DFT results

- Zn4Ti3Sc(100) surface in Im-3m: PBEsol surface energy 1.97 J/m2
- V2Ti3O6 in C2/m: r2SCAN shear modulus 106 GPa, Young's modulus 266 GPa
- LiAgPbTe2 in P3m1: r2SCAN magnetic moment 0.00 μB/atom
- BeB6C in C2/m, (111) surface: r2SCAN surface energy 2.74 J/m2
- Sn2NaCsSb2 in R-3m: phonons at Γ and the response to a field (r2SCAN+rVV10) static permittivity, as AMSET was given it 14.3, polar phonon's effective energy 14 meV
- PtMgTeO6 in P321: HSE06 calculated least direct gap 2.65 eV, density 7.69 g/cm³, energy above competing phases 50 meV/atom
- Hf2ON2 in P-3c1: r2SCAN density 10.60 g/cm³, energy above competing phases 90 meV/atom, cohesive energy 7.41 eV/atom
- Ga4InZn3Cd2As5S5 in Pmm2: HSE06 (remark: or more) hole mass in HSE06, in the heaviest direction 50 mₑ
- Cu15O8 in R-3m: r2SCAN, for the best-conducting or the mean polarisation (remark: above a zero of ε1 at 0.75 eV that is too damped to count) energy of the lowest plasmon for the best-conducting or the mean polarisation 5.57 eV
- Mo4RhCr3Cu6O24 in R-3: r2SCANh calculated band gap 1.47 eV
- CdCN2 in P6_3/mmc: r2SCAN+D4 density 4.85 g/cm³, energy above competing phases 6 meV/atom
- c-HfO2: r2SCAN formation energy -3.72 eV/atom [observed: HfO2 (phase not stated): formation enthalpy = -1114 kJ/mol, or -3.849 eV/atom (298 K)]
- Al4FeMo2B2 in Pmmn: r2SCAN magnetic moment 0.00 μB/atom
- AuNi2AgCs4O8 in Cm, temperature: 300: HSE06 share of the heat-carrying phonons' scattering that is by four-phonon collisions at 300 K by the Boltzmann equation in HSE06 19.1 %, free path beyond which half of the heat is carried at 300 K by the Boltzmann equation in HSE06 7.3 nm
- ZnCd2HgSe4 in I-42m: r2SCAN+rVV10 formation energy -0.62 eV/atom
- CoZn2S3 in I-4m2: r2SCAN+rVV10 magnetic moment 0.00 μB/atom